Simulation summary

[PBEsol] orthorhombic TiNiSi, (010) slab, d_slab = 3.6 Å: N(E) within ~0.2 eV of EF = 0.891 states/eV per atom
[GLLB-SC] WMoSeTe3 (C2/m), nanosheet, 2-layer: calculated lowest direct band-gap energy E_dir = 1.587 eV
[PBEsol] AgCu (C2/m), (001) surface, 8.6 Å film: surface energy = 1.30 J m-2
[PET-OMat-S (machine-learned potential)] OsRuP4 (P2_1/c): E_form = -0.57 eV per atom
[GLLB-SC] α-tin selenide (Pnma): directionally averaged hole effective mass (harmonic mean) = 0.269 mₑ; vs experimental value: hole mass = 0.15 m_e (orthorhombic, density-of-states)
[EAM (force field)] CoNiCu (Imm2), (010) slab, d_slab = 7.0 Å: surface energy = 1.82 J m-2
[r2SCAN] BaSe2 (C2/c), (010) surface, 9.6 Å film: electron affinity = 3.27 eV
[r2SCAN] Ga2AlSb3 (P3m1), (11-20) surface, 6.6 Å film: calculated VBM–CBM gap = 0.25 eV
[r2SCAN] hexagonal close-packed ruthenium, (10-10) slab, d_slab = 7.0 Å: N(E) within ~0.2 eV of EF = 1.349 states/eV per atom
[PET-OMat-S+D3(BJ) (machine-learned potential)] In2AlGaSSe3 (P3m1), Ge_Al center, 1 of 4 replaced: substitution energy = 1.59 eV
[PBEsol+D3(BJ)] antiperovskite Na3OCl: calculated maximum bandgap in the neighbourhood of the Fermi energy = 2.115 eV, calculated HOMO-LUMO energy gap ΔEHL = 2.115 eV
[r2SCAN] CuAl5 (P-3m1), neutral V_Al center (site 2 of 5), Al-rich limit, 48-atom supercell (remark: doubtful): formation energy E_f = 0.77 eV
[r2SCAN] magnesium germanium phosphide (MgGeP2) (Pna2_1), (010) slab, d_slab = 8.2 Å: calculated lowest direct band-gap energy E_dir = 1.814 eV; vs experimental value: bulk MgGeP2 (sphalerite, F-43m): band gap = 2.0 eV
[PBEsol] copper aluminum ditelluride (CuAlTe2) (R-3m), (11-20) slab, d_slab = 8.0 Å (remark: doubtful: it includes the strain energy of another functional's geometry): surface energy = 0.47 J m-2
[PBE0] cubic strontium titanate (Pm-3m), In_Ti center, doped with 25% indium (remark: doubtful): total magnetization of the cell = 0.497 μ_B, largest on-site spin moment = 0.054 μ_B
[LDA] fluorite-type CoSi2 (Fm-3m), (111) surface, 6.1 Å film: work function φ = 5.28 eV; vs experimental value: CoSi2 (Fm-3m): work function = 4.4 eV (approximate mid-value of reported values)
[PBE] Ge2N2O, thin (110)-oriented layer, ~9 Å thick, outermost N replaced by As: VBM depth below vacuum = 5.34 eV
[r2SCAN] NbPO5 (P4/nmm): VRH shear modulus G = 60.93 GPa, E_Hill = 154.4 GPa, C11 = 316.8 GPa, C12 = 68.06 GPa, C13 = 56.63 GPa, C33 = 114.5 GPa
[LDA] Ge2SSe (Pm): effective mass of electrons = 0.24 mₑ
[PET-OMat-S (machine-learned potential)] Hg2Zn3S5 (R3m): VRH shear modulus G = 23.61 GPa, E_Hill = 62.41 GPa, Poisson's ratio νH in the Hill approximation = 0.322, longitudinal sound velocity vl (polycrystalline) = 4.032 km s⁻¹, polycrystalline shear wave velocity = 2.066 km s⁻¹, Debye temperature (elastic) = 243.2 K
[LDA] MgSnN2 (P-6m2), neutral N vacancy (next to 2 Mg and 3 Sn), 32-atom cell, from the pure elements (remark: doubtful: it includes the strain energy of another functional's geometry): formation energy E_f = 1.43 eV
[MACE-MPA-0 (machine-learned potential)] CoNi2Cu2 (I4/mmm), (110) slab, d_slab = 7.0 Å: surface energy = 2.08 J m-2
[PET-OMat-S (machine-learned potential)] Fe2PtPd (Pmmm), (110) slab, d_slab = 6.5 Å: surface energy = 1.70 J m-2
[PBE] rock-salt NbC (Fm-3m), (001) surface, 4.5 Å film: surface energy = 1.54 J m-2; vs experimental value: NbC (Fm-3m): mean surface energy = 2.35 J/m²
[PBE] Ge3C (R3m), (11-20) slab, d_slab = 7.1 Å: work function φ = 4.17 eV
[optB88-vdW] GeSb2Se4 (R3m), In_Ge center, doped with 25% indium: calculated HOMO-LUMO energy gap ΔEHL = 0.000 eV
[HSE06@PBE] Sb6SSe4Te4 (Cm): calculated lowest direct band-gap energy E_dir = 0.428 eV
[optB86b-vdW] CaCd2Sb2 (P-3m1) (remark: doubtful: it includes the strain energy of another functional's geometry): E_form = -0.45 eV per atom
[PBEsol] B1 zirconium carbide, neutral Zr_i center, C-rich limit, 32-atom supercell: formation energy E_f = 11.12 eV
[PBE] SrCdF4 (R-3m): calculated maximum bandgap in the neighbourhood of the Fermi energy = 4.226 eV, calculated HOMO-LUMO energy gap ΔEHL = 4.226 eV
[PBE] ordered KCl0.5Br0.5 (R-3m), (11-20) slab, d_slab = 9.2 Å: VBM depth below vacuum = 5.67 eV
[PBE] LaYO3 (P-3m1), (11-20) surface, 7.6 Å film: VBM depth below vacuum = 3.85 eV